compound & case & method & remark & infrared intensity (per cell, field normal to the surface) [km/mol] \\
\hline
α-cristobalite SiO$_{2}$(101) slab bearing 4.9 single silanols (≡Si-OH) per square nanometer of surface & band of the symmetric C-H stretch of CH3 bonded to C (mixed with the symmetric C-H stretch of CH2 bonded to C and N; 2 modes per cell) at the reacting site after the step O-SiMe3* + SiH2(NEt2)2 → O-SiH2(NEt2)* + SiMe3(NEt2) (earlier: SiMe3(NMe2) binds at O-H and loses NMe2 as HNMe2), in-plane cell area of 1.6 nm² & PBEsol & not checked against measurements; the product may have lower forms & 7.7 \\